Calculated properties

The etch step (*Ge)2(*GeH)Ge(OH) + H2O(g) + H2O(g) → (*Ge)(*GeH)Ge(OH)2 + *GeH + H2O(g) (H2O breaking the Ge-Ge back bond, with a second H2O as the proton's relay) on (2×1)-reconstructed Ge(100) surface with each dimer atom capped by a single H (simulation cell of 1.28 nm²) was studied in r²SCAN+rVV10 (remark: this method missed its lab check on barriers), where its reaction barrier measured from the adsorbed initial state equals 1.91 eV, its ΔE_TS vs. isolated reactants equals 0.87 eV and its transition-state energy relative to the adsorbed products equals 0.98 eV.
Within HSE06-D3(BJ)//r²SCAN+rVV10, the etch step (*O)2SiCl2 + HCl(g) + H2O(g) → (*O)SiCl3 + *OH + H2O(g) (HCl breaking the Si-O back bond, with H2O as the proton's relay; once the site has reacted with 1 HCl) on α-cristobalite SiO2(101) surface with a coverage of 4.9 Cl/nm² (simulation cell of 1.63 nm²) (remark: r2SCAN+rVV10 missed its lab check on barriers) is found to have a reaction barrier measured from the adsorbed initial state of 1.62 eV, a ΔE_TS vs. isolated reactants of 1.02 eV, a transition-state energy relative to the adsorbed products of 0.74 eV and an overall activation energy (maximum energy rise from any state to any later state, desorption included) of 1.62 eV.
The etch step (*N)2(*NH)Si(NH2) + HCl(g) → (*N)2(*NH)SiCl + NH3(g) (HCl replacing NH2) on NH2/NH-terminated β-Si3N4(0001) (6.0 and 6.0 nm⁻², respectively) (surface area of 1.50 nm² per cell) was studied in ωB97M-V//r²SCAN+rVV10 with a CCSD(T) cluster correction (remark: r2SCAN+rVV10 missed its lab check on barriers; a higher saddle may lie on the way; the saddle covers only a later part of the step), where its reaction barrier with respect to the adsorbed reactant equals 1.82 eV, its ΔE_TS (relative to the separated reactants) equals 0.90 eV and its overall energy barrier, desorption included (largest energy rise from any state to any later state) equals 1.82 eV.
Within HSE06-D3(BJ)//r²SCAN+rVV10 with a ωB97M-V cluster correction, the etch step (*Si)2(*SiBr)SiBr + NH3(g) → (*Si)2(*SiBr)Si(NH2) + HBr(g) (NH3 replacing Br) on (2×1)-reconstructed Si(100) surface with each dimer atom capped by a single Br (simulation cell of 1.18 nm²) (remark: r2SCAN+rVV10 missed its lab check on barriers) is found to have a reaction barrier measured from the adsorbed initial state of 0.65 eV, a ΔE_TS vs. isolated reactants of 0.49 eV, a reverse energy barrier ΔE‡ relative to an intermediate of 0.26 eV and an overall activation energy (maximum energy rise from any state to any later state, desorption included) of 0.65 eV.